Zr3PtRhPdAlIn2 (Pm, No. 6) | hybrid DFT (HSE06) (remark: doubtful: the cell and its end members may not have kept one structure) | energy of mixing from Zr3Rh2PdAlIn2 and Zr3Pt2PdAlIn2 in the Amm2 structure -11.02 meV/atom